DFT results

At the PET-OMat-S (machine-learned potential) level, ScIrGa [P-62m] shows a Hill shear modulus of 29.80 GPa, a Hill Young's modulus E_H of 83.04 GPa, a c11 of 174.2 GPa, a c12 of 122.8 GPa, a c13 of 118.4 GPa and a c33 of 128.8 GPa.
According to PET-OMat-S (machine-learned potential), hexagonal FeNi7 [P-6m2] has a Hill shear modulus of 78.47 GPa, a Hill Young's modulus E_H of 205.1 GPa, a c11 of 300.8 GPa, a c12 of 136.2 GPa, a c13 of 95.71 GPa and a c33 of 333.6 GPa.
According to MACE-MPA-0 (machine-learned potential), orthorhombic Ti3MoSi4 [Cmc21] has a Hill shear modulus of 82.61 GPa, a Hill Young's modulus E_H of 209.3 GPa, a ν_VRH of 0.267, a polycrystalline longitudinal elastic wave velocity v_l of 7.181 km/s, a transverse sound velocity v_t of the polycrystalline aggregate of 4.048 km/s and a Debye temperature from elastic wave velocities of 549.9 K.
According to r²SCAN, tetragonal ordered Zr0.5Ti0.5NiGe [P-4m2] has a Hill shear modulus of 90.04 GPa, a Hill Young's modulus E_H of 225.8 GPa, a mixing enthalpy with respect to F-43m TiNiGe and F-43m ZrNiGe of 20.88 meV per atom, a ν_VRH of 0.254, a polycrystalline longitudinal elastic wave velocity v_l of 6.231 km/s and a transverse sound velocity v_t of the polycrystalline aggregate of 3.577 km/s.
According to PET-OMat-S (machine-learned potential), orthorhombic ordered AlP0.5As0.5 [Pca21] has a Hill shear modulus of 44.54 GPa, a Hill Young's modulus E_H of 110.8 GPa, a ν_VRH of 0.243, a calculated Vickers hardness (empirical relation) of 6.725 GPa, a polycrystalline longitudinal elastic wave velocity v_l of 6.339 km/s and a transverse sound velocity v_t of the polycrystalline aggregate of 3.692 km/s.
According to GGA-PBEsol, Cs4Rb4TeSe3 [I4mm] has a Hill shear modulus of 5.83 GPa, a Hill Young's modulus E_H of 15.35 GPa, a highest Γ-point phonon frequency of the simulation cell of 100.9 1/cm, a mixing enthalpy with respect to P4/nmm CsRbTe and P4/nmm CsRbSe of 4.596 meV per atom, a ν_VRH of 0.316 and a polycrystalline longitudinal elastic wave velocity v_l of 2.432 km/s.
At the MACE-MPA-0 (machine-learned potential) level, monoclinic YScTaNbO8 [P2] shows a Hill shear modulus of 49.33 GPa, a Hill Young's modulus E_H of 132.1 GPa, a highest Γ-point phonon frequency of the simulation cell of 779.1 1/cm, a mixing enthalpy with respect to P2 YScTa2O8 and P2 YScNb2O8 of -1.144 meV per atom, a ν_VRH of 0.339 and a polycrystalline longitudinal elastic wave velocity v_l of 5.878 km/s.
At the GGA-PBEsol level, YPt2In [P21/m] shows a Hill shear modulus of 35.32 GPa, a Hill Young's modulus E_H of 97.17 GPa, a ν_VRH of 0.376, a polycrystalline longitudinal elastic wave velocity v_l of 3.759 km/s, a transverse sound velocity v_t of the polycrystalline aggregate of 1.679 km/s and a Debye temperature from elastic wave velocities of 208.9 K.